Compound, Symmetry, Case, Theory, Result
antiperovskite SnCa3O, -, +1.5% biaxial strain in the (111) plane, vdW-DF2, "energy relative to the unstrained cell 3.914 meV/atom; mean in-plane stress, positive in tension 1.801 GPa"
SnCdAg2STe3, Cm, -3% uniaxial strain along [010], r2SCAN+rVV10, "energy relative to the unstrained cell 3.470 meV/atom; uniaxial stress, positive in tension -1.185 GPa"